Formula  Case  Theory  Remark  Result
bare (0001) face of ruthenium  reaction [C6H5N]H* + NiCp2 → [C6H5N]Ni(C5H5)* + CpH (NiCp2 = bis(cyclopentadienyl)nickel) at a full inhibitor layer of aniline (bound by aniline → C6H6N* + ½ H2; 1.9 per nm²), less one molecule per cell,, 1.57 nm² cell, gas at 10 Pa  transition-state theory on rev-vdW-DF2//r²SCAN+rVV10  not checked against measurements; a higher saddle may lie on the way; a spectator ligand has slipped on or left its metal; its electronic state is in doubt; with estimated vibrations  log10 of the site-normalized net reaction rate in s⁻¹ at 150 °C, with competing channels neglected -14.8; log10 of the site-normalized net reaction rate in s⁻¹ at 250 °C, with competing channels neglected -9.5; log10 of the site-normalized net reaction rate in s⁻¹ at 350 °C, with competing channels neglected -5.9
a-WO3 with 4.1 OH/nm² (W native oxide model)  reaction O-H* + MoO2Cl2 → O-MoO2Cl* + HCl at a full inhibitor layer of trimethoxy(propyl)silane (bound by Si(nPr)(OMe)3 + H* → SiC5H13O2* + CH4O; 2.0 per nm²), less one molecule per cell,, 1.46 nm² cell, gas at 10 Pa  transition-state theory on r²SCAN+rVV10  not checked against measurements; from a constrained structure, not a true saddle; one patch of a glass that a learned potential made; the separated products may be too high; with estimated vibrations  log10 of the site-normalized net reaction rate in s⁻¹ at 250 °C, with competing channels neglected 3.4; log10 of the site-normalized net reaction rate in s⁻¹ at 400 °C, with competing channels neglected 2.6; log10 of the site-normalized net reaction rate in s⁻¹ at 550 °C, with competing channels neglected 2.1